DFT results

hydroxylated α-cristobalite SiO<sub>2</sub>(101) (4.9 OH/nm², single silanols), etch step (*NH)(*O)2SiF + HF(g) + HF(g) → (*NH)(*O)SiF2 + *OH + HF(g) (HF breaking the Si-O back bond, with a second HF as the proton's relay; NH in place of one of the site's O neighbours), simulation box with 1.63 nm² in-plane area by HSE06-D3(BJ)//r²SCAN+rVV10 with a ωB97M-V cluster correction (remark: not checked against measurements; a better way to the gas may need less) -> desorption energy of the gaseous product 0.49 eV
Si(111), with one H on each top Si atom, etch step (*Si)SiBr3 + Br(g) → *Si• + SiBr4(g) (Br• breaking the last Si-Si back bond), 1.15 nm² cell by HSE06-D3(BJ)//r²SCAN+rVV10 with a ωB97M-V cluster correction (remark: not checked against measurements; its electronic state is in doubt) -> desorption energy of the gaseous product 0.54 eV